{"compound": "PtTaTe₄", "space_group": "No. 10", "method": "r2SCAN+D3(BJ)", "formation energy from the elements [eV/atom]": -0.29}